Computed values

compound & space group & case & functional & remark & result \\
\hline
reaction Co(Me-amd)2* → Co(CH3NC(CH2)NCH3)(Me-amd)* + H* on Si-terminated CoSi2(111) precovered with 8.1 Cl per nm² & - & 1.49 nm² cell, Me-amd: N,N'-dimethylacetamidinate & harmonic transition-state theory on RPBE//rev-vdW-DF2 & the surface itself rearranges; includes a transfer of charge that depends on the cell, and is probably overstated; may be too fast, as any rise to the separated fragments isn't counted & log10(k1/s⁻¹), forward step, T = 200 °C -21.5; log10(k1/s⁻¹), forward step, T = 300 °C -15.8; log10(k1/s⁻¹), forward step, T = 400 °C -11.8 \\
wurtzite GaN alloyed with Be and Ge at 12.5% and 12.5% of the cation sites, respectively & - & cell and ions relaxed to zero stress, single Ga36Be6Ge6N48 SQS cell & r2SCAN & the same calculation in r2SCAN+rVV10 missed its lab check & high-frequency dielectric constant perpendicular to the c axis 5.34; εzz^∞ (z ∥ c) 5.54 \\
amorphous In-Zn-O with In:Zn = 2:1 & - & In atom (with a share of the trapped electrons; neighbours O at 2.06, 2.14, 2.21 and 2.24 Å; nearest metal Zn at 2.73 Å; 5.04 Å from the defect) at interstitial H (charge -1; as a hydroxyl; nearest metals Zn at 2.3 Å, Zn at 2.4 Å, Zn at 2.7 Å, In at 2.7 Å and In at 3.0 Å) & LAK ΔSCF on r2SCAN geometries & not checked against measurements; a learned potential made the glass; it may ionize in a larger cell; metals trap two of the electrons, and in HSE06 such forms are almost never as stable as charge +1; without the cell's charged background, about 0.2 eV higher per unit of positive charge & In 3d core-level shift (CLS) from the mean In binding energy in the pristine film -1.12 eV \\
adsorbed CHNC(CH3)NC on Al/Ru-terminated RuAl(110) & - & - & rev-vdW-DF2 & - & q_Bader(ads) -1.36 e; ΔΦ (after minus before adsorption) at one adsorbate per 1.01 nm² -0.52 eV; highest harmonic wavenumber of the adsorbate 3062 cm⁻¹ \\
reaction SiH3N(CH3)2* → N(CH3)2* + SiH3* on Si-terminated PtSi(011) (axes b < a < c) precovered with 3.8 CH2CHCH2 per nm² & - & in-plane cell area 1.58 nm² & RPBE//rev-vdW-DF2 & it binds differently on the clean surface & transition-state energy relative to that on the clean surface, both referenced to the gas phase 1.35 eV \\
the reaction cyclo[CH(CH3)CH2CH2CH2CH2]* → cyclo[C(CH3)CH2CH2CH2CH2]* + H* on Al-terminated D023-ZrAl3(110) & - & - & optB88-vdW//rev-vdW-DF2 & the same calculation in rev-vdW-DF2 missed its lab check & activation barrier relative to the adsorbed reactant 1.45 eV; ETS relative to the gas-phase reactant 0.87 eV \\
hydroxylated α-Al2O3(0001) with a bridging OH density of 15.3 nm⁻² & - & band of the symmetric C-H stretch of CH2 bonded to two C (one mode per cell) at the reacting site after the step O-H* + Ru(EtCp)2 → O-Ru(EtCp)* + EtCpH, in-plane cell area of 1.4 nm² & PBEsol & the product may have lower forms & mean bond length ⟨r⟩ of the stretching bonds 1.109 Å \\
baddeleyite (ZrO2) & - & Al-vacancy pair (Al_Zr–V_O), q = +2, S = 1/2, 3-fold coordinated O site with a mean Zr–O distance of 2.09 Å, approximate C1 symmetry & r2SCAN on HSE06 geometries & - & total spin population on the Al atoms -0.01 electrons; total spin population on the O atoms 1.02 electrons; total spin population on the Zr atoms -0.01 electrons \\
the reactant complex of the gas-phase ligand exchange SiH2ClCH3 + BH3 → SiH3Cl + BH2CH3 & - & singlet & r2SCAN-D4//ωB97X-D3(BJ) & not checked against measurements & H(298 K) − ΣH(free reactants, 298 K) -75.3 kJ mol⁻¹ \\
tellurobismuthite (Bi2Te3) & - & Na interstitial (Na_i) & DD-RSH-CAM & a lower state may be missing; this method missed its lab check & most positive stable charge state 1 e; lowest stable charge state q 0.00 e \\
Si(100)-(2×1):F with F–Si–Si–F dimers & - & O atom (in C5H2F6O2; bonded to C, and to Si of the surface; accepting an H bond from O) of reacted hexafluoroacetylacetone (enol) (inserted into a surface Si-Si bond), coverage 0.85 × 10¹⁴ cm⁻² & HSE06 ΔSCF on r2SCAN+rVV10 geometries & its lab check passed, but had no case like this; other products may be lower & BE(O 1s) relative to E_vac of the surface prior to adsorption (single-line experimental calibration) 538.50 eV \\
a parallel bilayer of CdCl2 on GaSe in AbbA CaB stacking & - & sites lettered from the bottom, anions in capitals, strained to a common lattice & LDA & not checked against measurements & energy measured from the AbbA BcA stacking sequence -0.63 meV per unit cell; interlayer gap Δz between the interfacial atomic planes 2.989 Å; ΔV (top vacuum − bottom vacuum) 70.0 mV; rigid-layer shear (C) mode frequency 15.3 cm⁻¹; rigid-layer compressional mode frequency 28.2 cm⁻¹ \\
hydrogen interstitial defect in amorphous In-Ga-Sn oxide of metal composition In:Ga:Sn = 4:1:1 & - & 155-atom supercell, sample 5 & HSE06 + transition-state theory with r2SCAN prefactors & a learned potential made the glass; the activation energy is too high, to judge by measurements on In-Ga-Zn oxides & log₁₀(D / cm² s⁻¹) in charge state +1 at 100 °C -20.2; log₁₀(D / cm² s⁻¹) in charge state +1 at 200 °C -16.2; log₁₀(D / cm² s⁻¹) in charge state +1 at 300 °C -13.6; log₁₀(D / cm² s⁻¹) in charge state +1 at 400 °C -11.7 \\
Ge solute at a Σ17 [001](410) symmetric tilt GB in fcc Cu & - & solute on the most highly compressed Cu site, 0.79 nm² of boundary per solute atom & r2SCAN & this method missed its lab check & segregation energy ΔE_seg from a bulk Cu substitutional site (negative if bound) -0.18 eV \\
lone Al adatom on bare anatase TiO2(101) & - & - & r2SCAN+rVV10 & this method missed its lab check on metal adatoms; the program warned about an electronic state; one such structure, met by chance & adsorption energy relative to the gas-phase atom after incorporation into or restructuring of the surface -5.637 eV \\
HfO2/GaAs(110) interface with a nearby oxygen vacancy & - & in amorphous HfO2, 5.4 Å from interface 1, where the upper (110) face of GaAs meets HfO2, with 3 bonds to Hf & HSE06 & one site in one model & total spin magnetisation in charge state +2 0.00 μ_B; minimum Hf–Hf distance across the vacancy (q = +2) 3.35 Å \\
trigonal Ta2N & P-31m, #162 & He at a vacancy trap on the N sublattice, lowest-energy N site, He with 3 Ta neighbours, incl. vacancy formation energy, μ(He) from He gas, μ(N) from elemental N & r2SCAN & not checked against measurements & E_sol (no ZPE) 6.93 eV; E_sol (with ZPE) 7.03 eV \\
Ru(0001), with a full layer of H in fcc hollows & - & C atom (bonded to 3 H and N; one of 3 alike) of intact adsorbed AlH3(NMe3), coverage 0.99 per nm² & PBEsol ΔSCF on r2SCAN+rVV10 geometries & its lab check passed, but had no case like this; the hole is probably overscreened in this small cell; a charge-transfer final state, so the main line may lie higher & binding energy of the C 1s photoemission line (zero at the Fermi level, calibrated using one measured line) 286.94 eV \\
gas-phase ligand exchange Rh(acac)(cod) + SiH3N(CH3)2 → Rh(N(CH3)2)(cod) + SiH3OC(CH3)(CHC(CH3)(O)) & - & acac: acetylacetonate, cod: 1,5-cyclooctadiene & ωB97X-D3(BJ) & - & r(Rh–N) for the bond formed in the first product 1.93 Å; Rh-N Mayer BO (bond formed, product 1) 0.72; net atomic charge of Rh in the first product by Hirshfeld partitioning 0.35 e \\
CCCHCHCHCC* on Rh(100) & - & - & RPBE//rev-vdW-DF2 & the same calculation in rev-vdW-DF2 missed its lab check & formation energy ΔEf with respect to gaseous CH4 and H2 9.28 eV \\
rhombohedral BaTiO3 & - & Ru interstitial (Ru_i) & HSE06 & not converged with the cell's size; a lower state may be missing; less sure for a partly filled d or f shell; a charge may not be stable; an unsure finite-size correction; the carriers may be the host's own; the host's gap is unsure; this method missed its lab check & E(+6/+5) - E_VBM 0.05 eV; E_CBM - E(+6/+5) 4.11 eV \\
vacuum-separated ZrO2 (100) slab containing 6 cation planes and constructed from the non-centrosymmetric orthorhombic structure (space group Pca2_1) & - & polar along c, 1×2 lateral cell, bare faces, 2 Nd for Zr with 1 O vacancy per 51 Å², dopants in the innermost layers & r2SCAN+rVV10 & not checked against measurements; the doped film is only metastable & mean effective coordination number (ECoN) of Nd 7.25; average Nd bond length 2.393 Å; mean Nd Bader charge 2.16 e; Nd–Nd nearest-neighbour separation 5.08 Å; minimum distance r_min from Nd to the O vacancy site 2.00 Å; avg. bond-vector change (far from dopants) 0.10 Å \\
amorphous Ga-Zn-O with Ga:Zn = 1:1 & - & mean spectrum of 8 random O atoms, pristine structure from quench run 3, 1 eV line broadening, absolute energy scale set by the measured peak of ZnO & r2SCAN with half a core hole & not checked against measurements; a learned potential made the glass & O K-edge peak absorption cross section (single peak) 1.32 Mb \\
MoS2 (2H polytype, P63/mmc) containing 7.7×10²⁰ Re atoms per cm³ on 4.17% of its Mo lattice sites & - & bulk layered material, ordered neutral dopants, lattice constants fixed at pristine r2SCAN+rVV10 values, SOC neglected & TASK on r2SCAN+rVV10 geometries & the same calculation in HSE06 missed its lab check & m*e,opt of the undoped host in the RBA at matched carrier density 0.750 m_0; unscreened free-carrier plasma energy from rigid filling of the undoped host's conduction bands to the same electron concentration 1.19 eV \\